First-principles data

* ZnBiInS4 [#74]: r2SCAN lowest Γ-point phonon frequency excluding acoustic modes (imaginary reported as negative) 31.29 cm-1, isotropic average of the lattice thermal conductivity tensor at 300 K 2.696 W/mK, average lattice thermal conductivity of the isotopically pure crystal at 300 K 2.700 W/mK
* KRbI2O6 [#6]: SevenNet-l3i5 (machine-learned potential) lowest Γ-point phonon frequency excluding acoustic modes (imaginary reported as negative) -41.17 cm-1
* TaP2 [#12]: HSE06 lowest Γ-point phonon frequency excluding acoustic modes (imaginary reported as negative) 150.0 cm-1
* Z phase (TaCrN): HISS lowest Γ-point phonon frequency excluding acoustic modes (imaginary reported as negative) 118.4 cm-1
* 2H-NbS2 [P63/mmc], +1% uniaxial strain along [11-20]: LDA lowest Γ-point phonon frequency excluding acoustic modes (imaginary reported as negative) 41.61 cm-1
* ZrNiCuSi2 [#119], [100] axis strained uniaxially by +2.4%: PBEsol lowest Γ-point phonon frequency excluding acoustic modes (imaginary reported as negative) 154.4 cm-1
* kesterite Cu2ZnGeTe4: MACE-MPA-0 (machine-learned potential) lowest Γ-point phonon frequency excluding acoustic modes (imaginary reported as negative) 53.85 cm-1
* V5Ni [Cmmm]: PBEsol lowest Γ-point phonon frequency excluding acoustic modes (imaginary reported as negative) 146.3 cm-1
* 1T-VSe2 [P-3m1], +3% shear strain between [1-100] and [11-20]: rVV10 lowest Γ-point phonon frequency excluding acoustic modes (imaginary reported as negative) 133.8 cm-1
* CaCoCu2O4 [P4/mmm]: PBEsol lowest Γ-point phonon frequency excluding acoustic modes (imaginary reported as negative) 97.24 cm-1
* GeS2 [#122], under biaxial strain of +2.4% in the (110) plane: r2SCAN lowest Γ-point phonon frequency excluding acoustic modes (imaginary reported as negative) 94.36 cm-1
* FrCoF6 [#148], lattice fixed to that of FrRhF6: r2SCAN lowest Γ-point phonon frequency excluding acoustic modes (imaginary reported as negative) -126.1 cm-1